Simulation summary

Formula & Space group & System & Method & Remark & Energy difference ΔE with respect to the Im3̄m ordered configuration [meV per atom] \\
\hline
Ni₃AgIn₄ & P4/mmm & ordering with P4/mmm symmetry, 50% of pairs unlike & LAK & doubtful: it includes the strain energy of another functional's geometry & -25.40 \\
Pd4Mg3Al & P4/mmm & P4/mmm order with 50% unlike pairs & WC & doubtful: it includes the strain energy of another functional's geometry & -5.077 \\